Compound	Space group	Case	Functional	Remark	Result
Ga1 Se1 Te1 Tl1	Fmmm, no. 69	-	PBE	-	CBM effective mass 0.45 m_0
AgIn intermetallic	P-6m2, no. 187	+2% strain along the [11-20] axis, no transverse cell relaxation	SevenNet-0 (machine-learned potential)	-	ΔE vs. the undeformed cell 1.343 meV/atom; uniaxial tensile stress (negative in compression) 0.969 GPa
manganese cadmium telluride (MnCdTe2)	P-3m1, no. 164	-	PET-OMat-S (machine-learned potential)	without LO-TO splitting	top zone-centre optical mode 143 cm⁻¹
O8 Si3 Sn1	C2, no. 5	-	HSE06@PBE	-	theoretical electronic band gap 5.3 eV
Au3Ag2In2Bi3 intermetallic	C2/m, no. 12	sheared by +1.5% between the [100] and [010] axes	PET-OMat-S (machine-learned potential)	-	ΔE vs. the undeformed cell 0.190 meV/atom; shear stress 0.146 GPa
strontium rhenium hydride (Sr3ReH7)	P6_3/mmc, no. 194	-	GLLB-SC	-	CBM effective mass 0.95 m_0
RuRhAl2	P4/mmm	-2% uniaxial strain along [110]	MACE-MPA-0 (machine-learned potential)	-	ΔE vs. the undeformed cell 5.546 meV/atom; uniaxial tensile stress (negative in compression) -6.546 GPa
Y2Ni8GaAl	Cmmm	-	PBEsol	-	unit-cell parameter a 4.931 Å; b lattice parameter 8.353 Å; unit cell dimension c 7.931 Å; ρ 7.565 g/cm³; nearest-neighbor distance averaged over all atoms 2.481 Å; min. Al–1NN distance 2.425 Å